First-principles data

compound, space group, system, functional, remark, result
double perovskite Sr2InSbO6, -, "point defect In_Sb^{×}, 40-atom cell", DFT (r2SCAN), -, total spin magnetic moment of the cell 2 μ_B; maximum local spin moment 0.218 μ_B
Co2Ag3Al3, Cm, "(010) surface, 5.7 Å film", hybrid DFT (HSE06), doubtful: it includes the strain energy of another functional's geometry, surface energy σ 1.25 J/m2
V4SiSb2(101) surface, "I4/mcm, #140", 6.3 Å film, hybrid DFT (HSE06), -, DOS within ~0.2 eV of EF 0.446 states/eV per atom
YNi4Sb2(100) surface, "P4_2/mnm, #136", 7.4 Å film, optPBE-vdW, -, work function φ 4.62 eV
PbSnSSe, Cm, "(010) surface, 6.3 Å film", DFT (r2SCAN), -, electron affinity (EA) 3.89 eV
CaPd2Sn, Pmmn, "neutral Pd vacancy, 32-atom cell, from the pure elements", DFT (PBEsol), -, formation enthalpy 0.98 eV
K2Hg2AsSb(11-20) surface, "P3m1, #156", 9.3 Å film, DFT (r2SCAN), -, surface energy σ 0.32 J/m2
Ba2PtAl2, R-3m, "(11-20) surface, 4.3 Å film", DFT-LDA, -, work function φ 1.78 eV